We ran DD-r2SCANH with spin-orbit coupling on InB$_{3}$O$_{6}$ (C2) and found that its energy by which the lowest direct gap exceeds the band gap with the DD-r2SCANH functional is 0.35 eV.

When Ba$_{2}$Ga$_{3}$Ge (Fmmm) is calculated with r²SCAN, the net magnetic moment μ is 0.00 μB/atom.